Simulation summary

Calculations on NpCu₂Ge₂ in I4/mmm, #139 with r2SCAN meta-GGA yield a calculated band gap of 0.0 eV.
Calculations on CaMgGe₂ in Pnma, #62 with r2SCAN meta-GGA yield a calculated band gap of 0.0 eV.